Computed values

According to GGA-PBE, the (11-20) surface of SrZnAlSi2 (P3m1) (8.3 Å film) has a mean nearest-neighbour (NN) spacing of 2.608 Å, a separation of the film's two opposite outermost atomic planes of 6.493 Å and a closest atom–atom distance of 2.440 Å.
At the rev-vdW-DF2 level, PdPtS$_2$Se$_2$ (P$\bar{1}$, no. 2) shows a lattice parameter a of 5.602 Å, a length of lattice vector b of 5.707 Å, a lattice parameter c of 7.935 Å, a mass density of 6.860 g/cm³, a mean nearest-neighbour (NN) spacing of 2.308 Å and an average layer spacing d$_{avg}$ of 3.965 Å.